DFT-PBE run on NbMoS₄, 2D form, under -1% of biaxial strain in its plane (remark: doubtful) finished: average DOS within approximately ±0.4 eV of the Fermi level = 0.472 states/eV per atom
DFT-PBE run on InBPSb [P3m1], (11-20) surface, 5.9 Å film finished: CBM depth below vacuum = 4.6 eV
optB88-vdW run on TiAl2 [Cmmm], (010) surface, 12.0 Å film finished: vacuum work function = 4.5 eV
HSE06@PBE run on galena (PbS), (001) facet, 14.7 Å film finished: E_vac − E_VBM = 4.5 eV; vs measured: PbS (Fm-3m): ionisation energy 5 eV (photoemission threshold)